Simulation summary

With r2SCAN meta-GGA, we obtain for AmAlTeO₆ (P-31c, trigonal) a valence band edge splitting ΔE_v between spin channels of 2.24 eV and a conduction band edge splitting ΔE_c between spin channels of 1.48 eV.

With r2SCAN meta-GGA, we obtain for RuIn₃K₃O₈ (R-3m, rhombohedral) a valence band edge splitting ΔE_v between spin channels of 0.65 eV and a conduction band edge splitting ΔE_c between spin channels of 1.11 eV.

With r2SCAN+rVV10, we obtain for RbPuGeTe3 (P21/m) a valence band edge splitting ΔE_v between spin channels of 0.40 eV and a conduction band edge splitting ΔE_c between spin channels of 0.01 eV.

Calculations on VY₂O₅ (C2/c, monoclinic) with r2SCAN+U yield a valence band edge splitting ΔE_v between spin channels of 2.53 eV and a conduction band edge splitting ΔE_c between spin channels of 0.69 eV.

Calculations on FeNd₄OS₆ (P6₃mc, hexagonal) with r2SCAN meta-GGA yield a valence band edge splitting ΔE_v between spin channels of 0.54 eV and a conduction band edge splitting ΔE_c between spin channels of 1.63 eV.

Calculations on Co2Fe3Ti(PO4)6 (R3) with r2SCAN+U yield a valence band edge splitting ΔE_v between spin channels of 0.08 eV and a conduction band edge splitting ΔE_c between spin channels of 2.57 eV.

Calculations on CeLiRb₂I₆ (Fm-3m, cubic) with r2SCAN+U yield a valence band edge splitting ΔE_v between spin channels of 0.45 eV and a conduction band edge splitting ΔE_c between spin channels of 0.91 eV.

With r2SCAN+U, we obtain for SrMnSe₂O₈ (R-3, rhombohedral) a valence band edge splitting ΔE_v between spin channels of 1.54 eV and a conduction band edge splitting ΔE_c between spin channels of 0.23 eV.

With r2SCAN+U, we obtain for CoHoB₅O₁₀ (P2₁/c, monoclinic) a valence band edge splitting ΔE_v between spin channels of 0.09 eV and a conduction band edge splitting ΔE_c between spin channels of 2.08 eV.

With r2SCAN+U, we obtain for UAgLi₂Cl₈ (P-1, triclinic) a valence band edge splitting ΔE_v between spin channels of 0.00 eV and a conduction band edge splitting ΔE_c between spin channels of 0.51 eV.

With r2SCAN+rVV10, we obtain for C4H10Cl2FeN2 (C2/c) a valence band edge splitting ΔE_v between spin channels of 1.23 eV and a conduction band edge splitting ΔE_c between spin channels of 1.94 eV.

With r2SCAN+U, we obtain for Ti₂Li₃Na₃F₁₂ (P-1, triclinic) a valence band edge splitting ΔE_v between spin channels of 4.56 eV and a conduction band edge splitting ΔE_c between spin channels of 0.65 eV.